Computed values

[PBE] rutile SnO2 (001) surface, 4.9 Å film: ionization potential = 6.2 eV [lab value: SnO2 (P42/mnm): ionisation energy = 8.6 eV]
[r2SCAN+D3(BJ)-ATM] antifluorite Rb2Se (110) surface, 11.5 Å film: ionization potential = 3.4 eV